When CH2 adsorbed on Ru/Si-terminated CsCl-type RuSi(110) precovered with 8.2 CH3 per nm² (0.97 nm² cell) is calculated with rev-vdW-DF2 (remark: the surface itself rearranges), the shortest bond from adsorbate C to surface Si is 1.84 Å, the shortest bond from adsorbate C to surface Ru is 2.15 Å, the shortest bond from adsorbate H to surface Ru is 1.94 Å and the longest C-H bond length within the adsorbate is 1.16 Å.
We ran rev-vdW-DF2 on CH2CCHC(CH2)OH adsorbed on Ni/Si-terminated NiSi(010) (axes b < a < c) and found that its shortest bond from adsorbate C to surface Si is 1.93 Å, its longest C-C bond length within the adsorbate is 1.47 Å and its C-O bond length within the adsorbate is 1.35 Å.
We ran rev-vdW-DF2 on CH$_3$C(CH$_3$)CH$_3$ on the Si-precovered (14.5 atoms nm⁻²), Si-terminated tetragonal WSi$_2$(112) surface (1.24 nm² cell) (remark: the surface itself rearranges; the layer rearranges into a lower form than its reference; an adsorbed state may be short-lived; the search may have missed a lower arrangement of the layer) and found that its shortest bond from adsorbate C to surface Si is 1.93 Å and its longest C-C bond length within the adsorbate is 1.54 Å.